First-principles data

Crystal & Symmetry & Method & Result \\
\hline
TiNiGe & Pnma & r2SCAN meta-GGA & rigidity modulus 92 GPa; E-modulus 234 GPa \\
rhombohedral KLaVWO6 & R-3 & HSE06 hybrid DFT & average volume per atom 12.5 Å^3/atom \\